Calculated properties

Task: estimate the DFT-HSE06 result for Li2In2S3Se (C2).
Answer: mean distance from the Li site to its 4 nearest neighbours 2.473 Å

Q: What does DFT (LDA) give for Ca1 Mg1 Se2 (R-3m)?
A: The formation energy is -1.68 eV/atom.

Q: What does DFT-PBEsol give for Cu1 Ti2 Zn1 (I4/mmm)?
A: The resistivity times mean free path, ρλ (along c) is 10.97 10⁻¹⁶ Ω m².

Q: What does SevenNet-l3i5 (machine-learned potential) give for Pb1 S4 Sr3 (P4/mmm)?
A: The lowest optical phonon at the zone centre (negative if imaginary) is 28.80 cm⁻¹.

Q: What does DFT-HSE06 give for Cu2 In1 O2 Sc1 Te2 (P4mm) (under 15 GPa pressure)?
A: The volume is 15.2 Å³/atom.

Q: What does DFT-HSE06 give for B1 Ga3 P3 Sb1 (P3m1)?
A: The elastic constant C33 is 216.2 GPa, the elastic constant C44 is 38.24 GPa, the Poisson's ratio (Hill average) is 0.311, the Vickers hardness (empirical estimate) is 5.358 GPa, the longitudinal speed of sound in a polycrystal is 5.351 km/s and the transverse speed of sound in a polycrystal is 2.804 km/s.

Task: estimate the LC-ωPBE result for Cd2 Hf1 O6 Sn1 (R3) ((0001) plane strained biaxially by +3%, remaining dimensions unchanged).
Answer: theoretical smallest direct gap 8.601 eV

Q: What does optB88-vdW give for TiWCoCu (Pmmm) (+1% uniaxial strain along [001])?
A: The volume is 13.4 Å³/atom.

Q: What does optB88-vdW give for Hg1 Pb3 S3 Se1 (Pmmm)?
A: The density of states within about 0.2 eV of the Fermi level is 0.093 states/eV per atom.

Q: What does DFT-HSE06 give for Cs2 H5 Na3 (C2/m) (remark: doubtful)?
A: The mean electron effective mass is 0.53 m_e.

Task: estimate the CAM-B3LYP result for Mg2 S1 Te1 (P3m1) (ε_biax = +0.75% in the (0001) plane) (remark: without LO-TO splitting).
Answer: highest zone-center phonon frequency 344 cm-1

Task: estimate the rSCAN result for Al1 Bi2 O6 Sc1 (R3).
Answer: mean electron effective mass 0.54 m_e

Q: What does rSCAN give for H2 In1 K1 (Cmcm) (remark: doubtful)?
A: The hole mass (harmonic mean over directions) is 0.324 m_e.

Task: estimate the DFT-r2SCAN result for Be1 Hg1 S2 (Cm) (ε_biax = -0.75% in the (001) plane).
Answer: energy relative to the unstrained cell 0.727 meV/atom and mean in-plane stress, positive in tension -0.820 GPa

Q: What does DFT-r2SCAN give for rock-salt NaF (Fm-3m) (+3% biaxial strain in the (111) plane)?
A: The energy relative to the unstrained cell is 6.196 meV/atom and the mean in-plane stress, positive in tension is 2.823 GPa.

Q: What does DFT-PBEsol give for BaSrZn2Ge2 (P-3m1)?
A: The lowest optical phonon at the zone centre (negative if imaginary) is 70.31 cm⁻¹.